Simulation summary

[r2SCAN with HSE06 band edges] triclinic KNa2P3O9 (P-1, No. 2), O vacancy defect, site 2i at 0.26 0.58 0.87 (remark: further charges may be stable; From another starting structure this defect rearranged the whole cell, so a lower form exists, its energies are upper limits, and its levels may be wrong): unpaired electrons (charge +2) = 0.00, unpaired electrons (charge +1) = 1, unpaired electrons (charge 0) = 0.00
[r2SCAN with HSE06 band edges] β-Sr2SiO4 (P21/c, No. 14), O vacancy defect, site 4e at 0.15 0.68 0.64, in the growth that favours it most (remark: further charges may be stable): formation energy with Fermi level in mid gap = 0.33 eV
[DFT-HSE06] huntite-type TbFe3(BO3)4, (11-23) facet, terminated by O (out of BO), with a half layer of B, Tb, O (out of 3 O), O, O, a half layer of Fe, BO, 2 O, a half layer of O and Fe beneath, from the bulk band edges (remark: 4f levels left out): ionization potential = 7.88 eV
[DFT-r2SCAN] TiN0.5C0.5 (Fm-3m, No. 225), random substitutional alloy: mean nearest neighbour distances (Ti–C) = 2.13 Å, mean nearest neighbour distances (Ti–N) = 2.15 Å
[DFT-r2SCAN] hexagonal Mo15S19 (P63/m, No. 176), (10-11) facet, terminated by a half layer of S, with S, Mo, 2 S (out of 3 S), S, 2 S (out of 3 S), 2 Mo, 2 S, 2 Mo, S, MoS2 (out of MoS3) and 3 Mo beneath: work function = 5.50 eV
[DFT-r2SCAN] cubic Y2O3 (Ia-3, No. 206), (201) facet, O-terminated, with Y, YO2, 2 O and O beneath: filled surface states above valence top = 1.00 eV, empty surface states below conduction bottom = 0.78 eV, tensile surface stress averaged over directions = -0.6 N/m
[RPA+ on HSE06's orbitals] LiI, I migration by the vacancy mechanism, rock-salt, charge +1: migration barrier (one hop, over the shortest distance, 4.26 Å) = 0.68 eV
[r2SCAN+rVV10 with HSE06 band edges] monoclinic Ge3SeS2 (P21/m, No. 11), Se antisite on the Ge site, site 2e at 0.34 0.25 0.83, in the growth that favours it most (remark: further charges may be stable): formation energy with Fermi level in mid gap = 1.26 eV
[DFT-HSE06] cubic BAs (F-43m), Si on As's site next to a vacancy of As (remark: Si_As–v_As(-1) can rearrange into a lower defect): net spin moment (charge -1) = 1 μB
[DFT-HSE06] monoclinic Y4Al2O9 (P21/c, No. 14), O self-interstitial: transition level above valence band (+2/+1) = 0.74 eV, transition level below conduction band (+2/+1) = 5.30 eV, transition level above valence band (+1/0) = 0.91 eV, transition level below conduction band (+1/0) = 5.12 eV, transition level above valence band (0/-2) = 2.37 eV, transition level below conduction band (0/-2) = 3.66 eV
[r2SCAN+rVV10] rhombohedral C12H24INaO6 (R-3, No. 148), (11-20) facet, terminated by H (out of HO), with H (out of 3 H), HC and O beneath and, on the other side, H-terminated, with 2 H (out of 3 H), C, HO, O (out of HO) and C beneath: mean surface energy = 0.21 J/m², mean tensile surface stress averaged over directions = 0.1 N/m
[r2SCAN+rVV10 with HSE06 band edges] tetragonal ordered AlSb0.5As0.5 (P-4m2, No. 115), As antisite on the Al site: unpaired electrons (charge +2) = 0.00, unpaired electrons (charge +1) = 1, unpaired electrons (charge 0) = 0.00
[DFT-r2SCAN] orthorhombic ScZr6Co2 (Immm, No. 71), neutral Sc vacancy defect, site 2a at 0 0 0, Sc-rich: formation energy = 1.06 eV
[r2SCAN with HSE06 band edges] Mg2AsN3 (Cmc21), Si on As's site (remark: further charges may be stable): unpaired electrons (charge 0) = 1, unpaired electrons (charge -1) = 0.00
[DFT-r2SCAN] tetragonal MgZnSi2As4 (I-4, No. 82), neutral Mg vacancy defect, Mg-rich: formation energy = 3.49 eV
[r2SCAN+rVV10] RbPSe6 (Pca21), (110) surface, ending in RbSe over 2 Se: outer atoms move out from slab middle (Rb) = -0.23 Å, outer atoms move out from slab middle (Se) = 0.24 Å
[DFT-r2SCAN] tetragonal Mg2Ir5GaB2 (P4/mbm, No. 127), neutral B vacancy defect, B-rich: unrelaxed formation energy = 2.38 eV, change of net moment = 0.0 μB
[r2SCAN with HSE06 band edges] La3InO6 (Cmc21), Ni on In's site: unpaired electrons (charge +1) = 4, unpaired electrons (charge 0) = 3, unpaired electrons (charge -1) = 2, unpaired electrons (charge -2) = 1, unpaired electrons (charge -3) = 0.00
[r2SCAN with HSE06 band edges] 2H-ZnS, substitutional F impurity at the S site, in the growth that favours it most (remark: further charges may be stable): formation energy with Fermi level at valence band top (charge +1) = -0.66 eV, formation energy with Fermi level at valence band top (charge -1) = 4.43 eV
[r2SCAN+rVV10] monoclinic Cd3Tl2Sb3 (C2/m, No. 12), (20-1) facet, Tl-terminated, with Cd beneath: surface energy = 0.46 J/m2
[r2SCAN with HSE06 band edges] SrCa(CO3)2 (Pmc21), F on O's site, site 2b at 0.5 0.15 0.88, in the growth that favours it most: formation energy with Fermi level at valence band top (charge +1) = -1.03 eV, formation energy with Fermi level at valence band top (charge 0) = 2.58 eV, formation energy with Fermi level at valence band top (charge -1) = 6.49 eV
[r2SCAN with HSE06 band edges] TiSnO4 (I41md), Nd on Sn's site, in the growth that favours it most: formation energy with Fermi level at valence band top (charge +1) = 3.40 eV, formation energy with Fermi level at valence band top (charge -1) = 3.81 eV
[DFT-r2SCAN] tetragonal YAu2GaAl (P4/nmm, No. 129), (112) facet, AuGa-terminated, with Y2Au2Al2 beneath: tensile surface stress averaged over directions = 1.3 N/m
[DFT-r2SCAN] Sc5MgCo4 (P4/mmm), (001) surface, ending in Sc over Co and, on the other side, ending in Mg over Sc: mean surface energy = 0.95 J/m², mean tensile surface stress averaged over directions = 0.5 N/m